r²SCAN gives a-Ge₄₈S₂₅Se₂₂As₅ (remark: a learned potential made the glass) an ε_s of 18.2.
r²SCAN gives a-HfO₂-SiO₂ (37 mol% SiO₂, balance HfO₂) (remark: a learned potential made the glass) an ε_s of 11.7.
r²SCAN gives a-Sb₄₀Se₃₁Te₂₉ (remark: a learned potential made the glass) an ε_s of 36.8.
r²SCAN predicts that a-ZnO-SiO₂-WO₃ (molar ratio 50:30:20) (remark: a learned potential made the glass) has an ε_s of 8.60.
r²SCAN gives a-In₂O₃-Al₂O₃-ZnO (molar ratio 58.9:19.6:21.4) (remark: a learned potential made the glass) an ε_s of 14.6.
r²SCAN predicts that a-Ga₂O₃-In₂O₃-SiO₂-WO₃ (molar ratio 45.9:18:19.7:16.4) (remark: a learned potential made the glass) has an ε_s of 11.7.
r²SCAN gives amorphous Ge25As9Se66 (remark: a learned potential made the glass) an ε_s of 9.34.
r²SCAN gives a-B₀.₄₁Al₀.₃₃Si₀.₂₆O₁.₀₉N₀.₃₆ (remark: a learned potential made the glass) an ε_s of 5.75.
r²SCAN predicts that a-La₂O₃-HfO₂-Al₂O₃ (molar ratio 42.2:43.8:14.1) (remark: a learned potential made the glass) has an ε_s of 20.9.
r²SCAN gives a-SiO₂-B₂O₃-Na₂O-P₂O₅ (molar ratio 73.4:13.9:7.6:5.1) (remark: a learned potential made the glass) an ε_s of 4.58.
r²SCAN predicts that a-Si₀.₈₇Y₀.₁₃O₀.₇N₀.₈₂ (remark: a learned potential made the glass) has an ε_s of 8.09.
r²SCAN gives a-ZrO₂-HfO₂-Sc₂O₃-Ta₂O₅ (molar ratio 67.1:17.3:8.1:7.5) (remark: a learned potential made the glass) an ε_s of 23.1.
r²SCAN gives a-TiO₂-GeO₂-Nb₂O₅ (molar ratio 75.1:19:5.8) (remark: a learned potential made the glass) an ε_s of 22.2.
r²SCAN predicts that a-Zr₀.₇₆Sr₀.₁₈Sc₀.₀₆O₁.₃N₀.₃₃ (remark: a learned potential made the glass) has an ε_s of 22.3.
r²SCAN predicts that a-La₂O₃-HfO₂ (molar ratio 47.1:52.9) (remark: a learned potential made the glass) has an ε_s of 24.2.
r²SCAN gives amorphous Ta95Si5 oxide (remark: a learned potential made the glass) an ε_s of 16.5.
r²SCAN gives a-Ga₂O₃-In₂O₃-SnO₂ (28.2 mol% Ga₂O₃ and 24.4 mol% In₂O₃, balance SnO₂) (remark: a learned potential made the glass) an ε_s of 13.7.
r²SCAN gives amorphous Ti43Pb35Hf12Nb10 oxide (remark: a learned potential made the glass) an ε_s of 26.5.
r²SCAN gives a-ZnO-In₂O₃-Ga₂O₃-ZrO₂ (molar ratio 50.7:24.6:16.2:8.5) (remark: a learned potential made the glass) an ε_s of 14.9.
r²SCAN gives a-Se₅₈Ge₃₂S₁₀ (remark: a learned potential made the glass) an ε_s of 7.78.
r²SCAN gives a-In₂O₃-ZnO-SiO₂ (molar ratio 39.9:53.1:7) (remark: a learned potential made the glass) an ε_s of 16.0.
r²SCAN gives a-SiO₂-B₂O₃ (molar ratio 79.5:20.5) (remark: a learned potential made the glass) an ε_s of 3.50.
r²SCAN gives amorphous In46Sn42Si12 oxide (remark: a learned potential made the glass) an ε_s of 15.4.
r²SCAN predicts that a-Si₀.₇₄Al₀.₂₆O₁.₅N₀.₂₄ (remark: a learned potential made the glass) has an ε_s of 4.70.
r²SCAN predicts that a-Si₀.₈₉Zr₀.₁₁O₀.₃₅N₁.₁ (remark: a learned potential made the glass) has an ε_s of 9.76.
r²SCAN predicts that amorphous ZnO/In₂O₃-doped SnO₂ (12.3 mol% ZnO and 11.7 mol% In₂O₃) (remark: a learned potential made the glass) has an ε_s of 15.2.
r²SCAN predicts that amorphous Ga40In40Si20 oxide (remark: a learned potential made the glass) has an ε_s of 12.1.
r²SCAN gives amorphous Hf50Si50 oxide (remark: a learned potential made the glass) an ε_s of 9.63.
r²SCAN gives amorphous Hf39Y33Al28 oxide (remark: a learned potential made the glass) an ε_s of 16.2.
r²SCAN gives a-Ta₂O₅-TeO₂ (molar ratio 69.5:30.5) (remark: a learned potential made the glass) an ε_s of 21.2.
r²SCAN predicts that a-Ta₂O₅-TiO₂ (molar ratio 88.7:11.3) (remark: a learned potential made the glass) has an ε_s of 19.5.
r²SCAN gives a-Y₂O₃-HfO₂-ZrO₂ (molar ratio 29:37.4:33.5) (remark: a learned potential made the glass) an ε_s of 20.9.